Computed values

Task: estimate the r2SCAN+rVV10 result for Li2In2SiS6 (110) (Cc).
Answer: surface energy 0.49 J/m2